Calculated properties

substitutional P at a site 3.6 Å below the Cu(100) surface by BEEF-vdW on rescaled rev-vdW-DF2 geometries (remark: the same calculation in rev-vdW-DF2 missed its lab check on pure metals) => substitution energy of P for Cu (P referenced to gas-phase PH3 minus 3/2 H2, Cu to solid Cu) 0.03 eV, energy change on moving the impurity to this site from an equivalent site 5.4 Å below the surface 0.04 eV
substitutional Mg at the Co site 0.9 Å below the Co/Si-terminated CoSi(100) surface, Mg shifts off the site during geometry optimization by RPBE on rescaled rev-vdW-DF2 geometries (remark: the same calculation in rev-vdW-DF2 missed its lab check on pure metals; the clean slab may be magnetic) => E_sub (Mg from Mg(s), Co to FM Co(s)) 0.76 eV
scandium incorporated at one Si lattice site 4.5 Å beneath the CoSi2(111) surface (Si-terminated) by r2SCAN+rVV10 on rescaled rev-vdW-DF2 geometries (remark: the same calculation in rev-vdW-DF2 missed its lab check on pure metals; the thin clean slab is slightly more stable with its upper planes slid) => reaction energy ΔE for host + Sc(s) → Sc-substituted host + Si(s) 0.67 eV, energy change on moving the impurity to this site from an equivalent site 6.1 Å below the surface 0.03 eV
substitutional In at the W site 3.1 Å below the Si-terminated (112) surface of tetragonal WSi2 by rev-vdW-DF2 (remark: this method missed its lab check on pure metals; metastable, as a structure with a displaced host atom lies lower) => substitution energy of In for W (In referenced to gas-phase InH3 minus 3/2 H2, W to solid W) 1.36 eV, energy change on moving the impurity to this site from an equivalent site 5.1 Å below the surface -0.57 eV
hydrogen incorporated at one Al lattice site 4.0 Å beneath the Al3Ta(110) surface (Al-terminated), H sits at the side of the vacancy, whose formation is included by RPBE on rescaled rev-vdW-DF2 geometries (remark: the same calculation in rev-vdW-DF2 missed its lab check on pure metals) => substitution energy (H taken from gaseous ½ H2, Al returned to solid Al) 1.85 eV
Al in place of one Si atom 4.2 Å below the Ru/Si-terminated CsCl-type RuSi(110) surface by rev-vdW-DF2 (remark: this method missed its lab check on pure metals) => reaction energy ΔE for host + Al(s) → Al-substituted host + Si(s) -0.47 eV
F substituting for one Si atom in the top layer of Si/Ti-terminated TiSi(210), axes b < c < a, F relaxes off the site by BEEF-vdW on rescaled rev-vdW-DF2 geometries (remark: the same calculation in rev-vdW-DF2 missed its lab check on pure metals) => ΔE for host + HF(g) → host with F replacing one Si + ½ H2(g) + Si(s) -0.24 eV, energy change on moving the impurity to this site from an equivalent site 5.0 Å below the surface -1.80 eV
In-doped stepped Rh(211) (one dopant atom on the Rh site 2.2 Å below the surface) by r2SCAN+rVV10 on rescaled rev-vdW-DF2 geometries (remark: the same calculation in rev-vdW-DF2 missed its lab check on pure metals; the slab may have a lower magnetic state) => substitution energy of In for Rh (In referenced to gas-phase InH3 minus 3/2 H2, Rh to solid Rh) -2.71 eV, energy change on moving the impurity to this site from an equivalent site 4.5 Å below the surface -0.43 eV
Ag_Ir defect 0.8 Å beneath the Si-terminated (011) surface of IrSi, crystal axes b, a, c in order of increasing length by r2SCAN+rVV10 on rescaled rev-vdW-DF2 geometries (remark: the same calculation in rev-vdW-DF2 missed its lab check on pure metals) => reaction energy ΔE for host + Ag(s) → Ag-substituted host + Ir(s) 0.96 eV, energy change on moving the impurity to this site from an equivalent site 3.5 Å below the surface -0.54 eV
Ge-doped stepped Mo(321) (one dopant atom on the Mo site 4.0 Å below the surface) by RPBE on rescaled rev-vdW-DF2 geometries (remark: the same calculation in rev-vdW-DF2 missed its lab check on pure metals) => reaction energy ΔE for host + Ge(s) → Ge-substituted host + Mo(s) 0.18 eV
Mg-doped stepped Ir(211) (one dopant atom on the Ir site 4.6 Å below the surface) by r2SCAN+rVV10 on rescaled rev-vdW-DF2 geometries (remark: the same calculation in rev-vdW-DF2 missed its lab check on pure metals) => reaction energy ΔE for host + Mg(s) → Mg-substituted host + Ir(s) -0.62 eV
substitutional Hf at a site 4.2 Å below the Ru(0001) surface by rev-vdW-DF2 (remark: this method missed its lab check on pure metals) => reaction energy ΔE for host + Hf(s) → Hf-substituted host + Ru(s) -0.55 eV
NiSi(010) slab with one C atom substituted at the Si site 5.0 Å below its Ni/Si-terminated surface, crystal axes b, a, c in order of increasing length by RPBE on rescaled rev-vdW-DF2 geometries (remark: the same calculation in rev-vdW-DF2 missed its lab check on pure metals) => ΔEf(C_Si) vs. CH4(g) − 2 H2(g) and solid Si 4.52 eV
one chlorine atom incorporated on the platinum sublattice of PtSi at 4.0 Å below the silicon-terminated (011) face, cell edges b₀ < a₀ < c₀, Cl sits off the site in the optimized structure by rev-vdW-DF2 (remark: this method missed its lab check on pure metals; metastable, as a structure with a displaced host atom lies lower) => ΔE for host + HCl(g) → host with Cl replacing one Pt + ½ H2(g) + Pt(s) 4.42 eV
Sn in place of one Pt atom in the top plane of the Pt(111) surface by RPBE on rescaled rev-vdW-DF2 geometries (remark: the same calculation in rev-vdW-DF2 missed its lab check on pure metals) => substitution energy referenced to solid α-Sn and solid Pt -1.94 eV, energy change on moving the impurity to this site from an equivalent site 4.6 Å below the surface -0.70 eV
one W atom filling a single Ru vacancy in the uppermost plane of the Al/Ru-terminated RuAl (110) facet by rev-vdW-DF2 (remark: this method missed its lab check on pure metals) => reaction energy ΔE for host + W(s) → W-substituted host + Ru(s) 0.91 eV, energy change on moving the impurity to this site from an equivalent site 4.2 Å below the surface -0.39 eV
Mo in place of one Si atom 3.1 Å below the Ni-terminated δ-Ni2Si(100) surface, axes b < a < c by rev-vdW-DF2 (remark: this method missed its lab check on pure metals; the clean slab may be magnetic) => reaction energy ΔE for host + Mo(s) → Mo-substituted host + Si(s) 2.77 eV
W in place of one Zr atom 1.1 Å below the Si-terminated ZrSi2(021) surface, axes c < a < b by RPBE on rescaled rev-vdW-DF2 geometries (remark: the same calculation in rev-vdW-DF2 missed its lab check on pure metals) => reaction energy ΔE for host + W(s) → W-substituted host + Zr(s) 1.67 eV, energy change on moving the impurity to this site from an equivalent site 4.6 Å below the surface -0.61 eV
tin incorporated at one Si lattice site 4.6 Å beneath the NiSi2(111) surface (Si-terminated) by rev-vdW-DF2 (remark: this method missed its lab check on pure metals) => substitution energy referenced to solid α-Sn and solid Si 1.18 eV
F in place of one Si atom 2.6 Å below the Si/Ti-terminated Ti5Si3(0001) surface, F relaxes off the site by rev-vdW-DF2 (remark: this method missed its lab check on pure metals) => ΔE for host + HF(g) → host with F replacing one Si + ½ H2(g) + Si(s) 2.07 eV
substitutional N on one Si site 0.6 Å below the Si-terminated C54-TiSi2(111) surface, lattice constants ordered a < b < c, nitrogen displaced from the site upon relaxation by RPBE on rescaled rev-vdW-DF2 geometries (remark: the same calculation in rev-vdW-DF2 missed its lab check on pure metals; the clean surface is partly reconstructed; metastable, as a structure with a displaced host atom lies lower) => substitution energy of N for Si (N referenced to gas-phase NH3 minus 3/2 H2, Si to solid Si) 1.02 eV
NiAl(110) slab with one Cl atom substituted at the Ni site 2.1 Å below its Al/Ni-terminated surface by r2SCAN+rVV10 on rescaled rev-vdW-DF2 geometries (remark: the same calculation in rev-vdW-DF2 missed its lab check on pure metals) => substitutional defect formation energy E_f (Cl source: gaseous HCl − ½ H2, Ni sink: ferromagnetic solid Ni) 3.97 eV, energy change on moving the impurity to this site from an equivalent site 4.2 Å below the surface -0.68 eV
single Ta-for-Mo substitution 1.2 Å deep in the Si-terminated (10-11) slab of hexagonal MoSi2 by BEEF-vdW on rescaled rev-vdW-DF2 geometries (remark: the same calculation in rev-vdW-DF2 missed its lab check on pure metals) => reaction energy ΔE for host + Ta(s) → Ta-substituted host + Mo(s) 0.20 eV, energy change on moving the impurity to this site from an equivalent site 4.6 Å below the surface 0.08 eV
substitutional Sn at a site 4.5 Å below the Pd(111) surface by BEEF-vdW on rescaled rev-vdW-DF2 geometries (remark: the same calculation in rev-vdW-DF2 missed its lab check on pure metals) => substitution energy referenced to solid α-Sn and solid Pd -2.26 eV